fluorinated monoclinic HfO2(001), with 7.6 bridging F per nm², O atom (bonded to H and C, and to Hf of the surface; donating an H bond to O) of intact adsorbed iPrOH, coverage 0.95 per nm² | HSE06 ΔSCF on r2SCAN+rVV10 geometries (remark: not checked against measurements; one of several forms of this termination; the surface is metastable, as it has a lower form) | O 1s XPS chemical shift vs. O bonded to H and C in gaseous propan-2-ol 0.42 eV